DFT results

formula & symmetry & system & functional & remark & net magnetic moment [μB/atom] \\
\hline
PrZnSbO & P4/nmm & - & DFT-LDA & - & 0.5 \\
NbFeCo₃Cu₃ & P-4m2 & - & DFT (PBEsol) & - & 0.6 \\
RuFe₃Pb₄ & R3 & - & TPSS & - & 0.9 \\
rutile-type CoF₂ & - & -1.2% biaxial strain in the (001) plane & r2SCAN meta-GGA & - & 0.0 \\
MnFeAs & P-62m & -2% biaxial strain in the (0001) plane & DFT (PBEsol) & - & 1.4 \\
VHfS₂Se₂ & - & 2D form, +1.5% biaxial strain in its plane & DFT (PBE) & doubtful & 0.2 \\
Li₄TaCo₃O₈ & R-3m & - & RPBE & - & 0.6 \\
Ca₂Cr₂O₅ & Pbam & - & DFT (PBEsol) & not the ground state & 0.7 \\
Pb₂V₂O₇ & Imma & - & r2SCAN meta-GGA & - & 0.0 \\
VNbO4 & Pc & +1.6% biaxial strain in the (001) plane & r2SCAN meta-GGA & - & 0.3 \\
Na₂IrO₃ & C2/m & - & DFT (PBEsol) & - & 0.2 \\
Li₂NaCrF₆ & Fm-3m & - & DFT-LDA & - & 0.3 \\
Cs₂Li₃CrO₄ & Ibam & - & PBE+U & - & 0.3 \\
TiVO₄ & P2₁/c & +1.5% biaxial strain in the (001) plane, other dimensions held & DFT-LDA & - & 0.2 \\
Co7Pd3 & P3m1 & - & r2SCAN meta-GGA & - & 1.4 \\
MnAu & Pm-3m & +1% uniaxial strain along [001] & r2SCAN meta-GGA & - & 0.0 \\